* L12 Co3Pd, (111)-oriented surface, 8.3 Å film: PBEsol γ_surf 2.1 J m-2
* Fe5Pt4Ni (space group Pmmm, #47): PBEsol cell volume per atom 13 Å^3/atom
* AgRh5Se8 (space group F-43m, #216): PBEsol near-Fermi-level density of states (DOS, window half-width ≈ 0.4 eV) 0.545 states/eV per atom
* ZrSnTeS3, two-dimensional structure: PBEsol (remark: doubtful: the cell and its end members may not have kept one structure) ΔE_mix vs. isostructural 2D ZrSnTe4 and 2D ZrSnS4 -8.001 meV/atom
* YPt2Al3 (space group P-3m1), Zn substituting for Al, 1 in 27: HSE06 near-Fermi-level density of states (DOS, window half-width ≈ 0.4 eV) 0.302 states/eV per atom
* Mg2AgAlS4 (space group I-42m, #121), (100)-oriented surface, 5.7 Å film: PBEsol+D3(BJ) conduction band minimum below the vacuum level 4.3 eV
* GaGeO3 (space group P-31m, #162): HSE06 unit cell dimension a 4.962 Å, lattice constant c 5.852 Å, crystallographic density Dx 5.066 g/cm3, mean nearest-neighbour (NN) spacing 1.820 Å, average distance from Ge to its 3 nearest neighbors 1.781 Å
* V6Ga2C (space group I4/mmm, #139): HSE06 theoretical band gap 0.0 eV